Computed values

| formula | symmetry | case | functional | remark | result |
|---|---|---|---|---|---|
| trigonal Na5Cr(PO4)2F2 | P-3 | - | r²SCAN+U | - | m* of holes parallel to the (001) plane 25 m_e |
| Ag3InAl | P21/c | - | r2SCAN meta-GGA | - | ΔEf 0.01 eV atom⁻¹ |
| tetragonal CoPt2Zn | P4/mmm | - | r2SCAN meta-GGA | metallic, and in good metals electrons carry most of the heat | Pugh ratio (K/G) 2.44; longitudinal wave speed cL 4.59 km s⁻¹; transverse sound velocity 2.36 km s⁻¹; average sound velocity 2.65 km s⁻¹; θ_Debye 329 K; κL,min 0.90 W m-1 K-1 |
| cubic Sr2Pd6Ge | Fm-3m | - | r2SCAN meta-GGA | - | R at λ = 450 nm 41 %; R at λ = 550 nm 51 %; R at λ = 633 nm 49 %; R at λ = 650 nm 48 % |
| Hg3O2Cl2 | P21/c | - | r2SCAN meta-GGA | - | conduction-band density-of-states effective mass 0.29 m_e; NC (300 K) 3.9e+18 per cm³; energy offset of the second conduction band from the first 2.73 eV; mh* 1.8 m_e; mh* (DOS) 3.9 m_e; effective DOS Nv (T = 300 K) 2e+20 per cm³ |
| TlSe-type InGaSe2 | I4/mcm | - | r²SCAN+rVV10 | - | mean In Bader volume 25.4 Å^3; mean Ga Bader volume 13.7 Å^3; mean Se Bader volume 30.6 Å^3 |
| cubic WMnRuAl | F-43m | 99Ru Mössbauer parameters | r2SCAN meta-GGA | - | Ru isomer shift δ (vs. Ru metal) -0.06 mm/s; Mössbauer quadrupole coupling of ruthenium 0.00 mm/s |
| orthorhombic NaScSiO4 | Pnma | - | r²SCAN with spin–orbit coupling | - | VB spin splitting 0.00 meV; VB spin-splitting coefficient α 0.00 eV Å; spin splitting ΔCB 0.00 meV; k-linear conduction-band spin-splitting coefficient 0.00 eV Å |